DFT results

Crystal & Symmetry & Theory & Remark & Bulk/shear modulus ratio & P-wave velocity V$_{P}$ [km/s] & Shear wave velocity [km/s] & v$_{m}$ [km/s] & Debye temperature (Θ$_{D}$) [K] & κ$_{ph}$,min [W/(m·K)] \\
\hline
BaMgCuGe$_{2}$ & I-4m2, #119 & r²SCAN & metallic, and in good metals electrons carry most of the heat & 1.44 & 4.51 & 2.71 & 3.00 & 318 & 0.70 \\